Q: What does AM05 give for a neutral vacancy on the ruthenium sublattice (V_{Ru}) in orthorhombic RuB2 (ruthenium diboride) (Pmmn) (24-atom simulation cell)?
A: The density of states within about 0.4 eV of the Fermi level is 0.269 states/eV per atom.

Q: What does PBE0@PBE give for rhombohedral Al2AsGa2P3 (R3m)?
A: The computed widest gap near the Fermi level is 2.731 eV and the computed gap between filled and empty levels is 2.731 eV.

Q: What does MACE-MPA-0 (machine-learned potential) give for a neutral vacancy on the germanium sublattice (V_{Ge}) in tetragonal GeO2Sn (P4/nmm) (32-atom cell, chemical potentials of the pure elements) (remark: doubtful: it includes the strain energy of another functional's geometry)?
A: The formation energy is 1.31 eV.

Task: estimate the GGA-PBEsol result for the (11-20) surface of rhombohedral C2GeSi (R3m) (9.5 Å slab, dangling bonds saturated with H).
Answer: ionization potential 4.76 eV

Task: estimate the GGA-PBE result for KBi4O6I (P6/mmm).
Answer: volume 27.4 Å³ per atom

Q: What does PET-OMAD-S+D3(BJ) (machine-learned potential) give for AlB3P4 (P-43m)?
A: The formation energy is -0.22 eV per atom.

Q: What does GGA-PBEsol give for the (001) surface of rock-salt cadmium oxide (d_slab = 9.4 Å)?
A: The density of states within about 0.2 eV of the Fermi level is 0.162 states/eV per atom.

Task: estimate the SevenNet-l3i5 (machine-learned potential) result for bromine substituting for iodine (Br_{I}) in cubic CsI (cesium iodide) (Fm-3m) (1 of 16 replaced).
Answer: substitution energy -0.42 eV